{"compound": "L12 GeNi3", "method": "revTPSS", "density of states N(E) averaged over approximately EF ± 0.4 eV [states/eV per atom]": 0.667}
{"compound": "1T-palladium diselenide", "method": "r²SCAN+D3(BJ)", "density of states N(E) averaged over approximately EF ± 0.4 eV [states/eV per atom]": 0.370}
{"compound": "Sr2MgIn7", "space_group": "P-4m2", "system": "neutral Sr interstitial, 40-atom cell", "method": "HSE06", "density of states N(E) averaged over approximately EF ± 0.4 eV [states/eV per atom]": 0.274}
{"compound": "Ga3Sr3Zn8", "space_group": "P-1, no. 2", "system": "V_Ga[0] center (5-fold site), supercell of 28 atoms", "method": "r²SCAN+D4", "density of states N(E) averaged over approximately EF ± 0.4 eV [states/eV per atom]": 0.373}
{"compound": "Mn2Ni5Si", "space_group": "Pbam", "system": "neutral Ni-on-Mn antisite, 32-atom cell", "method": "r2SCAN", "density of states N(E) averaged over approximately EF ± 0.4 eV [states/eV per atom]": 0.531, "spin polarization around the Fermi energy [%]": -19.71, "net μ_spin per cell [Bohr magnetons]": 36.32, "highest spin moment of any atom [Bohr magnetons]": 3.689}
{"compound": "CoGaIrSc", "space_group": "F-43m, no. 216", "system": "La_Sc center, 1 out of 8", "method": "r2SCAN", "density of states N(E) averaged over approximately EF ± 0.4 eV [states/eV per atom]": 0.337}
{"compound": "Ca3Cu2Mn2Sb4", "space_group": "P-3m1", "method": "HSE06", "density of states N(E) averaged over approximately EF ± 0.4 eV [states/eV per atom]": 0.067, "highest spin moment of any atom [Bohr magnetons]": 4.374}
{"compound": "Ta2Mo3S5Se5", "space_group": "P1", "system": "Cr substituting for Mo (next to 4 S and 2 Se), 1 in 6", "method": "HSE06", "density of states N(E) averaged over approximately EF ± 0.4 eV [states/eV per atom]": 0.250}
{"compound": "CuPt2Y", "space_group": "P4/mmm, no. 123", "system": "Y_Pt[0] center, supercell of 32 atoms", "method": "r²SCAN+SOC", "density of states N(E) averaged over approximately EF ± 0.4 eV [states/eV per atom]": 0.285}
{"compound": "Al8CuRhTi2", "space_group": "P4/mmm, no. 123", "method": "PBEsol", "density of states N(E) averaged over approximately EF ± 0.4 eV [states/eV per atom]": 0.551}
{"compound": "C3NbTa3W2", "space_group": "P3m1, no. 156", "system": "Ta_i[0] center, supercell of 36 atoms", "method": "r2SCAN", "density of states N(E) averaged over approximately EF ± 0.4 eV [states/eV per atom]": 0.352}
{"compound": "AsPd2PtSr", "space_group": "C2/m, no. 12", "system": "Mg_Sr center, 1 out of 6", "method": "HSE06", "density of states N(E) averaged over approximately EF ± 0.4 eV [states/eV per atom]": 0.352}
{"compound": "Al9Nb2Ta", "space_group": "C2/m, no. 12", "method": "r2SCAN", "density of states N(E) averaged over approximately EF ± 0.4 eV [states/eV per atom]": 0.157}
{"compound": "CaSr3Zn4", "space_group": "P4/mmm, no. 123", "system": "W_Ca center, 1 out of 4", "method": "AM05", "density of states N(E) averaged over approximately EF ± 0.4 eV [states/eV per atom]": 0.692}
{"compound": "Cu2Pt3", "space_group": "P4/m, no. 83", "system": "Cu_Pt[0] center (next to 4 Cu and 8 Pt), supercell of 30 atoms", "method": "HSEsol", "density of states N(E) averaged over approximately EF ± 0.4 eV [states/eV per atom]": 0.550}
{"compound": "La3Pt2", "space_group": "R-3, no. 148", "method": "r2SCAN", "density of states N(E) averaged over approximately EF ± 0.4 eV [states/eV per atom]": 0.912}
{"compound": "Hf3N6NbSc2", "space_group": "C2/m, no. 12", "system": "S_N center (site 1 of 2), 1 out of 18", "method": "PBEsol", "density of states N(E) averaged over approximately EF ± 0.4 eV [states/eV per atom]": 0.265}
{"compound": "BaSb2Zn2", "space_group": "P-3m1, no. 164", "method": "r2SCAN", "density of states N(E) averaged over approximately EF ± 0.4 eV [states/eV per atom]": 0.055}
{"compound": "Chevrel-phase Mo6S8Y", "system": "Y_i[0] center, supercell of 30 atoms", "method": "HSE06", "remark": "doubtful: the average over energy may be far from the value at the Fermi level itself, and can even change the other way", "density of states N(E) averaged over approximately EF ± 0.4 eV [states/eV per atom]": 0.139}
{"compound": "Cu2GaY2", "space_group": "C2/m, no. 12", "system": "V_Y[0] center, supercell of 35 atoms", "method": "r²SCAN+SOC", "density of states N(E) averaged over approximately EF ± 0.4 eV [states/eV per atom]": 0.652}
{"compound": "HfLa3Sb5", "space_group": "P63/mcm, no. 193", "method": "r2SCAN", "density of states N(E) averaged over approximately EF ± 0.4 eV [states/eV per atom]": 0.283}
{"compound": "Al4CoIr2Ru5Ti4", "space_group": "I4mm, no. 107", "system": "two dopants in close proximity", "method": "r2SCAN", "density of states N(E) averaged over approximately EF ± 0.4 eV [states/eV per atom]": 0.249, "pairwise interaction energy ΔE_int (positive = repulsive) [eV]": 0.217}
{"compound": "La2Zn3InAl4", "space_group": "P-4m2", "method": "r2SCAN", "density of states N(E) averaged over approximately EF ± 0.4 eV [states/eV per atom]": 0.241}
{"compound": "Ge3Mo4Si5", "space_group": "P4mm, no. 99", "method": "LDA", "density of states N(E) averaged over approximately EF ± 0.4 eV [states/eV per atom]": 0.171}